DFT-PBEsol run on YScC3N6 (P2_1/m), 2 + 2 superlattice finished: volume = 11.6 Å³/atom